Calculations on HfPb2Si3N8 (space group C2, monoclinic) with DFT (PBEsol) (remark: doubtful: the cell and its end members may not have kept one structure) yield an energy of mixing from Pb3Si3N8 and Hf3Si3N8 in the C2 structure of -21.03 meV/atom.